Simulation summary

CdScGaC₂ (space group No. 115) / r²SCAN (remark: doubtful) / electronic DOS in a window of about ±0.2 eV centered on the Fermi energy 0.025 states/eV per atom
HgPtSb (space group No. 129), at p = 1.5 GPa / r²SCAN (remark: doubtful) / electronic DOS in a window of about ±0.2 eV centered on the Fermi energy 0.420 states/eV per atom
Ti₃AlN₄ (space group No. 156) / r²SCAN / electronic DOS in a window of about ±0.2 eV centered on the Fermi energy 0.563 states/eV per atom
La₂MnFeO₆ (space group No. 225) / DFT-LDA / electronic DOS in a window of about ±0.2 eV centered on the Fermi energy 0.247 states/eV per atom / electron spin polarization in an energy window around E_F -99.13 % / maximum local spin moment 3.510 μB